Simulation summary

r2SCAN meta-GGA gives an O vacancy with added N near the interface of amorphous La2O3 on amorphous HfO2 (0.5 Å into the amorphous HfO2 from interface 1) (remark: one site in one model; not checked against measurements) a binding energy with respect to atomic N (positive = exothermic binding), q = 0 → 0 of 6.13 eV, a binding energy with respect to atomic N (positive = exothermic binding), q = -1 → -1 of 8.90 eV and a dissociation energy for release of a free N atom, E_F = E_CBM of a-La2O3 of 8.90 eV.